{"formula": "Fe2PtCo", "sg": "Cmmm", "xc": "SevenNet-0 (machine-learned potential)", "formation energy from the elements [eV atom⁻¹]": -0.11}